Computed values

According to SCAN, orthorhombic PbCd2S3 (Imm2) has a volume of 28.2 Å³ per atom.